First-principles data

HSE06@PBE gives the (010) surface of Cd2HgS2Se (Cm) (6.2 Å film) a theoretical E_gap of 2.19 eV.
PBEsol gives Al substituting for Co in CoNiSi2 (Pmmm) (under -3.6% of biaxial strain in the (100) plane, 1 in 8) a lattice constant a of 2.673 Å, a b of 3.075 Å, a lattice constant c of 5.345 Å, an average bond length at the dopant site (14 nearest neighbors) of 2.643 Å and a lattice volume change on a per-atom basis of 3.574 %.
optB86b-vdW gives a neutral selenium vacancy (VSe) (next to 6 Cd) in Cd₃MgSe₄ (R3̄m, no. 166) (relative to the pure elements, supercell of 32 atoms) (remark: doubtful: it includes the strain energy of another functional's geometry) an E_form of 2.03 eV.
optB88-vdW gives a neutral tellurium vacancy (VTe) (site 5 of 5) in W₂Mo₂Te₅SSe₂ (Cm, no. 8) (24-atom supercell) a theoretical widest gap in the density of states around EF of 0.327 eV and a theoretical energy gap between occupied and unoccupied states of 0.327 eV.
PBE+D3(BJ) gives a sheet of V₂TaAsS₆ (Cm, no. 8) (number of layers: 1) an average nearest-neighbour interatomic distance of 2.259 Å, a vertical distance between the top and bottom atoms of 4.220 Å, a lattice constant a of 5.581 Å and a b of 10.01 Å.
When LiI (Fm-3m) is measured, the band gap is 6.0 eV. PBEsol gives NaCl-type lithium iodide a theoretical E_gap of 4.32 eV.
HSE06 predicts that a neutral tellurium vacancy (VTe) in SnGeSeTe (R3m, no. 160) (28-atom supercell) has a theoretical widest gap in the density of states around EF of 0.431 eV and a theoretical energy gap between occupied and unoccupied states of 0.228 eV.
r2SCAN predicts that SnSi5 (P3m1) has a heat of formation of 0.11 eV/atom.
RPBE+SOC gives a sheet of GeSe2 (P-3m1) (3 layers) a vacuum work function of 5.42 eV.
PBEsol gives a phosphorus substitutional on selenium (PSe) (next to 3 Sn) in HfSn₃Se₈ (R3̄m, no. 166) (1/16 substitution) (remark: doubtful) a D(E) averaged from about 0.4 eV below to about 0.4 eV above EF of 0.303 states/eV per atom.
PBE predicts that a neutral germanium vacancy (VGe) (next to 2 Ge and 2 Si) in Ge₃Si (P4̄m2, no. 115) (32-atom cell, Ge-rich growth conditions) has an E_form of 3.06 eV.
r²SCAN+D3(BJ) predicts that the (112̄0) surface plane of Hg₄ZnSe₅ (R3m, no. 160) (slab thickness = 6.4 Å) has an EA of 4.41 eV.
Experiment gives ZrO2 (tetragonal, P42/nmc) a mean surface energy of 0.9 J/m² (powder, nanostructure, surface enthalpy, nanocrystalline, area from XRD crystallite size, oxide melt solution calorimetry). PET-OMat-S (machine-learned potential) predicts that the (100) surface of ZrO2 (P42/nmc) (5.3 Å film) has a surface energy σ of 1.60 J m⁻².
SevenNet-0 (machine-learned potential) gives the (100) surface plane of Mg₃Zn₂O₅ (C2/m, no. 12) (slab thickness = 8.6 Å) a surface energy σ of 2.30 J m⁻².
PBE predicts that a neutral gold vacancy (VAu) in AuCuSnBi (P3m1, no. 156) (36-atom supercell) has a D(E) averaged from about 0.4 eV below to about 0.4 eV above EF of 0.410 states/eV per atom.
HSE06@PBE gives a sheet of SnGeSb4Te8 (P2/m) (1 layer) an EA of 3.98 eV.